1. Ti6AlGeH2 in Fm-3m: r2SCAN meta-GGA volume 13.2 Å³/atom
2. TaMo2Si6 in I4/mmm: r2SCAN meta-GGA volume 13.7 Å³/atom